HSE06+BSE predicts that RbKCu2C4 [Pmmm] (2 + 2 superlattice) has a binding energy E_b of the lowest-energy direct exciton of 0.904 eV, an energy of the lowest optically active exciton of 2.452 eV and an E_onset (α = 10 μm⁻¹) of 2.459 eV. G0W0+BSE gives SiGeO4 [P2221] (m/n superlattice, m = 4, n = 4) a binding energy E_b of the lowest-energy direct exciton of 1.403 eV, an energy of the lowest optically active exciton of 6.378 eV and a refractive index at λ = 589 nm from the Bethe–Salpeter equation of 1.554. HSE06+BSE predicts that 2H-CuYO2 [P63/mmc] has a binding energy E_b of the lowest-energy direct exciton of 1.075 eV, an energy of the lowest optically active exciton of 3.481 eV and a refractive index at λ = 589 nm from the Bethe–Salpeter equation of 2.348. HSE06+BSE gives M'-type yttrium orthotantalate a binding energy E_b of the lowest-energy direct exciton of 1.134 eV, an energy of the lowest optically active exciton of 5.437 eV and a refractive index at λ = 589 nm from the Bethe–Salpeter equation of 2.189. HSE06+BSE gives BaHOCl [P63mc] a binding energy E_b of the lowest-energy direct exciton of 0.961 eV, an energy of the lowest optically active exciton of 5.545 eV and a refractive index at λ = 589 nm from the Bethe–Salpeter equation of 1.796.